Simulation summary

| Formula | System | Theory | Remark | Result |
|---|---|---|---|---|
| amorphous SiO2 with 4.1 OH per nm² | reaction O-H* + Ru(PhEt)(Et-chd) → O-Ru(PhEt)(Et-chd·H)* (Ru(PhEt)(Et-chd) = (1-ethyl-1,4-cyclohexadiene)(ethylbenzene)ruthenium) at a full inhibitor layer of bis(dimethylamino)dimethylsilane (bound by SiMe2(NMe2)2 + H* → SiC4H12N* + C2H7N; 2.1 per nm²), less one molecule per cell,, 1.45 nm² cell, gas at 10 Pa | transition-state theory on optB88-vdW//r2SCAN+rVV10 | not checked against measurements; a spectator ligand has slipped on or left its metal; one patch of a glass that a learned potential made; the reference layer relaxed to a lower form; the slab has a lower form; with estimated vibrations | Arrhenius activation energy for reaction from the adsorbed state (250 °C) 1.80 eV; common logarithm of the forward reaction rate coefficient (per second, from the adsorbed state) at 250 °C -4.3; log10(k_rev/s⁻¹) at 250 °C 6.3; log10 of the one-way (forward) rate per site in s⁻¹ at 250 °C, with no reverse reaction -6.7 |
| a-Si3N4 slab terminated by NH2 (4.3 nm⁻²) and NH (4.3 nm⁻²) | reaction [C6H4N3]* + MoO2Cl2 → Cl* + [C6H4N3]MoO2Cl at a full inhibitor layer of benzotriazole (bound by benzotriazole + NH2* → C6H4N3* + NH3; 3.4 per nm²), less one molecule per cell,, A = 1.16 nm², P = 10 Pa | transition-state theory on r2SCAN+rVV10 | not checked against measurements; from a constrained structure, not a true saddle; its edge-sharing tetrahedra may be unusually reactive; one patch of a glass that a learned potential made; the slab has a lower form; with estimated vibrations | Arrhenius activation energy for reaction from the adsorbed state (400 °C) 1.24 eV; log10 of the first-order pre-exponential factor for reaction of the adsorbed species in s⁻¹ at 400 °C 13.2; common logarithm of the forward reaction rate coefficient (per second, from the adsorbed state) at 400 °C 4.0; log10(k_rev/s⁻¹) at 400 °C 11.4; base-10 logarithm of the reactive sticking coefficient, 400 °C -5.4 |